{"formula": "HfZrSe10", "sg": "Amm2", "case": "-1.2% biaxial strain in the (001) plane", "xc": "DFT (PBEsol)", "computed band gap [eV]": 0.0}
{"formula": "Hg3Mg2SSe4", "sg": "R3m, No. 160", "xc": "HSE06 hybrid DFT", "formation energy from the elements [eV atom⁻¹]": -0.7}
{"formula": "Mg2Se5TeZn4", "sg": "Cm, No. 8", "case": "+2% biaxial strain in the (100) plane, other dimensions held", "xc": "DFT (PBEsol)", "directional harmonic mean hole mass ⟨1/mh*⟩⁻¹ [mₑ]": 0.308, "elastic strain energy [meV/atom]": 7.167, "mean biaxial stress (tension positive) [GPa]": 2.367}
{"formula": "CoPdSi2", "sg": "P4mm", "xc": "DFT (PBEsol)", "computed band gap [eV]": 0.0}
{"formula": "AlCoPtZr", "sg": "F-43m, No. 216", "xc": "MACE-MPA-0 (machine-learned potential)", "formation energy from the elements [eV atom⁻¹]": -0.7}
{"formula": "C2CaCdO6", "sg": "R-3, No. 148", "xc": "r2SCAN meta-GGA", "crystal density [g/cc]": 3.786, "mean nearest-neighbour (NN) spacing [angstrom]": 1.500, "unit-cell parameter a [angstrom]": 4.993, "unit-cell edge length c [angstrom]": 16.61, "average Cd-site bond length (6 nearest neighbors) [angstrom]": 2.312}
{"formula": "Br6CaNi", "sg": "R-3, No. 148", "xc": "DFT-LDA", "formation energy from the elements [eV atom⁻¹]": -1.1}
{"formula": "Fe2GeZr", "sg": "Fm-3m, No. 225", "xc": "HSE06 hybrid DFT", "computed band gap [eV]": 1.8}
{"formula": "MnS2Te2Zn3", "sg": "R-3m, No. 166", "xc": "PET-OMat-S (machine-learned potential)", "atomic volume [A^3/atom]": 20}
{"formula": "Co2GeMn", "sg": "Fm-3m, No. 225", "case": "-3% biaxial strain in the (001) plane", "xc": "DFT-LDA", "electronic DOS in a window of about ±0.2 eV centered on the Fermi energy [states/eV per atom]": 0.603, "mean Fermi speed [10⁵ m/s]": 3.153, "electron spin polarization in an energy window around EF [%]": 8.17, "largest atomic spin magnetic moment [Bohr magnetons]": 2.848, "magnetocrystalline anisotropy energy E_MCA (positive favors an easy axis) [meV/atom]": 0.074, "magnetocrystalline anisotropy energy per unit volume (positive values favor an easy axis) [MJ/m³]": 1.106, "observed": "unstrained Co2GeMn (Fm-3m): ordered moment 3.61 μB (for Mn, spin moment, neutron scattering)"}
{"formula": "Co5Ga6", "sg": "Immm", "case": "+1% uniaxial strain along [100]", "xc": "PET-OMat-S (machine-learned potential)", "atomic volume [A^3/atom]": 13}
{"formula": "AuCuSn", "sg": "I4/mmm, No. 139", "xc": "HSE06 hybrid DFT", "atomic volume [A^3/atom]": 18}
{"formula": "Ca3O6Sc2", "sg": "I4/mmm, No. 139", "xc": "DFT (PBEsol)", "formation energy from the elements [eV atom⁻¹]": -3.2}
{"formula": "Ge3IrSr", "sg": "I4mm, No. 107", "xc": "vdW-DF3-opt2", "electronic DOS in a window of about ±0.2 eV centered on the Fermi energy [states/eV per atom]": 0.340}
{"formula": "Mg2GeSiP4", "sg": "I-4", "xc": "SCAN", "remark": "doubtful: it includes the strain energy of another functional's geometry", "formation energy from the elements [eV atom⁻¹]": -0.5}
{"formula": "NbRh5", "sg": "Cmmm, No. 65", "xc": "r2SCAN-L", "remark": "doubtful: it includes the strain energy of another functional's geometry", "formation energy from the elements [eV atom⁻¹]": -0.3}
{"formula": "Al8Ta", "sg": "I4/mmm, No. 139", "xc": "r2SCAN meta-GGA", "electronic DOS in a window of about ±0.2 eV centered on the Fermi energy [states/eV per atom]": 0.535}
{"formula": "Sc3Mn2IrSnGe2", "sg": "Amm2", "case": "+3% uniaxial strain along [010]", "xc": "DFT (PBEsol)", "maximum first-shell Ir–neighbour separation r_max [angstrom]": 2.818, "mean ε_trans [%]": -0.738}
{"formula": "AsMg6PbPd8", "sg": "P2/m, No. 10", "xc": "PET-OMAD-S (machine-learned potential)", "atomic volume [A^3/atom]": 16}
{"formula": "Mg2Ge3ZnS6", "sg": "P2/m", "case": "at 3 GPa", "xc": "r2SCAN meta-GGA", "electronic DOS in a window of about ±0.4 eV centered on the Fermi energy [states/eV per atom]": 0.042}
{"formula": "Mg2In2O5", "sg": "P63/mmc", "xc": "DFT (PBEsol)", "min. optical phonon freq. at Γ (imag. as negative) [cm^-1]": 39.07}
{"formula": "F6K2LaNa", "sg": "I4/m, No. 87", "case": "-1.5% biaxial strain in the (001) plane", "xc": "HSE06 hybrid DFT", "atomic volume [A^3/atom]": 18}
{"formula": "Y3Ga2SiGe", "sg": "Cm", "xc": "PET-OMAD-S (machine-learned potential)", "formation energy from the elements [eV atom⁻¹]": -0.8}
{"formula": "Br6Li2Ti", "sg": "P-31m, No. 162", "case": "on the lattice of Li2HfBr6", "xc": "MACE-MPA-0+D3(BJ) (machine-learned potential)", "c44 [GPa]": 3.39, "ν (Hill average)": 0.239}